{"formula": "amorphous Al2O3 on amorphous InGaZnO4", "case": "O atom (bonded to 1 Zn at 1.95 Å, 1 Ga at 1.97 Å and 1 In at 2.21 Å; 2.9 Å from the defect's centre; 5.4 Å into the amorphous InGaZnO4 from the interface) at interstitial O (charge -2; 6.4 Å into the amorphous InGaZnO4 from the interface) in a stack", "xc": "r2SCAN ΔSCF on HSE06 geometries", "remark": "atoms' shifts narrowly missed their lab check; one small model of the interface; includes a wider rearrangement of the stack", "O 1s XPS peak shift toward higher binding energy from the average position inside the amorphous InGaZnO4 before the defect is introduced [eV]": -1.01}
{"formula": "homogeneous gas-phase protolytic reaction between MoO(CH3O)3Cl and CH3OH producing MoO(CH3O)4 and HCl", "xc": "r2SCAN-D4//ωB97X-D3(BJ)", "remark": "the same calculation in ωB97M-V missed its lab check on activation energies; the saddle lies below the separated products", "ΔH‡ (298 K, singlet path, vs. separated reactants) [kJ mol⁻¹]": -9.4}
{"formula": "Nb(110) surface carrying 9.8 adsorbed sulfur atoms per nm², with no termination before adsorption", "case": "reaction H2S(g) → S(surface) + H2(g), A = 0.92 nm² per surface cell", "xc": "RPBE//r2SCAN+rVV10", "remark": "r2SCAN+rVV10 missed its lab check; a rebuilt layer, which a real surface needn't reach", "average ΔE of reaction over the coverage range from zero to the present coverage [eV]": -2.22}
{"formula": "non-crystalline In-Zn oxide of metal composition In:Zn = 1:5", "case": "O atom (bonded to 4 Zn; 2.67 Å from the defect) at an O vacancy holding two H (charge +2; as one H on metal and a hydroxyl; the missing O was bonded to 4 Zn; nearest metals Zn at 1.9 Å, Zn at 2.0 Å, Zn at 2.2 Å, Zn at 2.4 Å and Zn at 2.7 Å)", "xc": "DFT (r2SCAN)", "remark": "not checked against measurements; a learned potential made the glass; without the cell's charged background, about 0.2 eV higher per unit of positive charge; with the core hole its sign may differ", "initial-state ΔBE(O 1s) vs. the O mean in the defect-free film [eV]": -0.01, "initial-state O 1s core-level shift (CLS) from the same atom's binding energy in the pristine structure [eV]": 0.17}
{"formula": "(0001) surface of β-Si3N4 bearing 6.0 NH2 and 6.0 NH per square nanometer", "case": "band of the rock of NH2 bonded to Si (2 modes per cell) at the reacting site after the step N-H* + SiPh(OMe)3 → N-SiPh(OMe)2* + MeOH, A_cell = 1.5 nm²", "xc": "DFT (PBEsol)", "remark": "not checked against measurements; the product may have lower forms; rough, from few k-points", "total in-plane IR intensity per cell (both components added) [km/mol]": 210}
{"formula": "(-111) facet of monoclinic HfO2, bare before replacement of O by 2 Cl at 3.1 nm⁻²", "case": "recoil ejection of HfCl from the surface, single trajectory, E_recoil = 25.31 eV, HfCl with its bridging ligands kicked collectively along the outward normal, 4 Hf–O + 1 Hf–Cl + 1 Cl–Hf bonds to the surface, Hf depth 2.33 Å below the top atom, cell area 1.31 nm², 0 K", "xc": "r2SCAN molecular dynamics", "HfClO2 exit angle relative to the normal as it clears the surface [deg]": 39, "lateral kinetic energy of HfClO2 as it clears the surface [eV]": 1.05, "rovibrational kinetic energy of HfClO2 as it clears the surface [eV]": 2.27, "kinetic energy of the substrate when the HfClO2 group clears the surface [eV]": 4.19, "max. displacement in the slab as the HfClO2 group gets clear [angstrom]": 0.50}
{"formula": "baddeleyite (zirconium oxide)", "case": "strontium-on-zirconium substitution, net magnetization 0 μB (q = 0), 1 μB (q = -1), metastable geometry for q = -1", "xc": "DD-r2SCAN", "remark": "one charge is never the lowest (negative U)", "offset ΔQ of the potential energy curve minima for charge states 0 and -1 [amu^½ Å]": 7.19, "max. atomic displacement, 0/-1 [angstrom]": 1.38}
{"formula": "a 4-layer stack of GaS in AbbA CaaC AbbA BccB stacking", "case": "sites lettered from the bottom, anions in capitals", "xc": "rev-vdW-DF2", "remark": "not checked against measurements", "a (constrained to the monolayer lattice constant aML) [angstrom]": 3.600, "potential step ΔV (upper minus lower vacuum) [mV]": -16.0, "out-of-plane 2D polarisation (positive upwards) [pC/m]": -0.142}
{"formula": "one Si atom on free-standing graphene with a single C vacancy whose 3 rim atoms are replaced by N", "xc": "transition-state theory on RPBE-D3(0) on r2SCAN+rVV10 geometries", "remark": "not checked against measurements; only between two bound sites, not for getting free; leaving the opening costs more; rough, by a factor of ten or more; no tunnelling", "log10 of the jump frequency in s⁻¹ from the landing site over the through-membrane barrier at 25 °C": -51.5, "log10 of the jump frequency in s⁻¹ from the landing site over the through-membrane barrier at 400 °C": -15.8}
{"formula": "α-aluminium oxide", "sg": "R-3c", "case": "calcium-on-aluminum substitution paired with an oxygen vacancy, charge +2, spin 1/2, about C1 symmetry, nucleus: O with 3 Al at 1.84 to 1.91 Å and 1 Ca at 2.33 Å, 2.67 Å from the atom with the most spin", "xc": "DD-PBE0 on HSE06 geometries", "isotropic ¹⁷O HFCC [MHz]": -3.99, "electron–nuclear dipolar coupling constant T for ¹⁷O (A∥ = A_iso + 2T) [MHz]": -3.91, "¹⁷O nuclear quadrupole coupling e²Qq/h [MHz]": 2.85, "spin density integrated over the atom's Voronoi cell [electrons]": 0.019}
{"formula": "a-In–Ga–Zn–O with cation ratio In:Ga:Zn = 2:1:1", "case": "mean spectrum of 64 random O atoms, 1 eV-broadened spectrum of the pristine material, energy-calibrated to the exp. ZnO peak", "xc": "LAK with a full core hole on r2SCAN geometries", "remark": "such values missed their lab check; a learned potential made the glass", "onset energy of the oxygen K-edge NEXAFS spectrum at the 0.25 Mb level [eV]": 531.76, "center of gravity of the O K-edge absorption from 528 to 548 eV [eV]": 538.41, "position of the only O K-edge absorption peak [eV]": 533.8}
{"formula": "wurtzite gallium(III) nitride", "sg": "P63mc", "case": "germanium-on-gallium substitution paired with a gallium vacancy, net spin moment: 2 μB for charge 0, 1 μB for charge -1", "xc": "HISS", "remark": "such values missed their lab check", "emission bandwidth at 0 K for electron capture by a center of charge 0 [eV]": 0.45, "emission linewidth at 0 K for hole capture by the -1 charge state [eV]": 0.43}
{"formula": "gaseous SiMe2(SMe)", "case": "name: (methanethiolato)dimethylsilicon", "xc": "binary-encounter-Bethe (BEB) theory on G0W0 levels//ωB97X-D3(BJ)", "remark": "not checked against measurements", "8 eV total electron ionisation (EI) cross-section [Å²]": 0.108, "10 eV total electron ionisation (EI) cross-section [Å²]": 0.615, "12 eV total electron ionisation (EI) cross-section [Å²]": 1.60, "15 eV total electron ionisation (EI) cross-section [Å²]": 3.60, "20 eV total electron ionisation (EI) cross-section [Å²]": 7.86, "30 eV total electron ionisation (EI) cross-section [Å²]": 13.4}
{"formula": "amorphous In-Ga oxide (In:Ga = 1:2)", "case": "O atom (bonded to 2 In and 1 Ga at 1.84 to 2.13 Å) (the higher in coupling of 2 such), defect-free, quenched sample 8", "xc": "r2SCAN with semicore states", "remark": "such values missed their lab check; a learned potential made the glass", "nuclear quadrupole coupling constant C_Q of ¹⁷O [MHz]": 6.09}
{"formula": "zircon-type hafnium orthosilicate", "case": "aluminum-on-silicon substitution paired with a phosphorus-on-silicon substitution, charge -1, spin 1/2, about C1 symmetry, nucleus: O with 1 P at 1.68 Å and 2 Hf at 2.12 to 2.20 Å, 1.68 Å from the atom with the most spin", "xc": "hybrid DFT (HSE06)", "remark": "this charge is never the stable one", "net p-electron spin within the atom's projector augmented-wave sphere [electrons]": 0.124}
{"formula": "gaseous GaHI", "case": "name: hydridoiodogallium", "xc": "G0W0@ωB97X-D3(BJ)//ωB97X-D3(BJ)", "remark": "not checked against measurements", "IE of occupied level 1, numbered from the top with degenerate levels merged [eV]": 8.2, "IE of occupied level 2, numbered from the top with degenerate levels merged [eV]": 9.9, "IE of occupied level 3, numbered from the top with degenerate levels merged [eV]": 10.1, "IE of occupied level 4, numbered from the top with degenerate levels merged [eV]": 10.9, "IE of occupied level 5, numbered from the top with degenerate levels merged [eV]": 11.6, "IE of occupied level 6, numbered from the top with degenerate levels merged [eV]": 14.2}